DFT results

Al7Ag4Ca3(001) surface in C2/m
functional: r2SCAN
work function: 3.91 eV

InPt5P(111) surface in P4/mmm
functional: r2SCAN
work function: 5.05 eV

CdNa8(101) surface in I4/mmm
functional: r²SCAN+rVV10
work function: 2.67 eV

Ni3Pd4 in R-3m, (10-17) surface
functional: r2SCAN
work function: 4.89 eV

V2Ti3Ge3(11-22) surface in P6_3/mcm
functional: r2SCAN
work function: 4.17 eV

Fe3Co7 in C2/m, (010) surface
functional: r2SCAN
work function: 4.83 eV

Ac2Ge2Te(01-15) surface in R-3m
functional: r²SCAN+D4
work function: 3.01 eV

CrB-type ZrAl in Cmcm, (010) surface
functional: r²SCAN+rVV10
work function: 3.26 eV

SnPb3(112) surface in P-4m2
functional: r2SCAN
work function: 3.82 eV

V2AlB6 in P6/mmm, (10-11) surface
functional: r2SCAN
work function: 4.70 eV

Pd2LaSb2(112) surface in P4/nmm
functional: r2SCAN
work function: 4.12 eV

NiDy2As2(10-14) surface in P6_3/mmc, no spin
functional: r2SCAN
work function: 3.49 eV

MgZnGa2 in P4/mmm, (111) surface
functional: r2SCAN
work function: 3.99 eV

In6YLa(112) surface in P4/mmm
functional: r2SCAN
work function: 3.79 eV

Nb8Tc in I4/mmm, (210) surface
functional: r2SCAN
work function: 3.93 eV

Ni2Fe5(001) surface in I4/mmm
functional: r2SCAN
work function: 4.20 eV